Computed values

Within r²SCAN, LiNi₃O₄ [P-1] (remark: the magnetic order is undecided) is found to have a net magnetization of 0.1 μ_B/atom.

RbTiSe₂ [C2/c] was studied in r²SCAN+rVV10 (remark: the magnetic order is undecided), where its maximum magnetic moment on an individual atom equals 0.78 Bohr magnetons, its magnetisation μ0M equals 0.00 T and its E(lowest non-FM order) − E(FM) equals 0.0 meV per magnetic atom.

Within r²SCAN+rVV10, the (103) surface of AgZn2BO4 [I-42m] is found to have a surface formation energy of 1.2 J m⁻².

Within r²SCAN, silver sesquioxide [Fdd2] is found to have a shear elastic modulus of 39 GPa and a Young's modulus E of 102 GPa.

Within GGA-PBEsol, a Cu₂MgSiTe₄(001) slab [I-42m] (remark: may be polar) is found to have a surface formation energy of 0.9 J m⁻².

Within r²SCAN+U+rVV10, Ni7SnO16 [P-3m1] is found to have a crystallographic density Dx of 5.41 g cm⁻³ and a signed distance to the hull of all other phases (positive above) of 221 meV/atom.

Within r²SCAN+rVV10, against HSE06's band edges, P on S's site in CdI2-type SiS2 [P-3m1] is found to have a donor level below the CBM of 1.21 eV, an acceptor ionization energy of 1.27 eV and a trap depth of the deepest defect level, relative to the nearest band edge of 1.01 eV.

Within r²SCAN+rVV10, HgBeTe₂ [I-42d] is found to have an atomic volume of 28 Å^3/atom.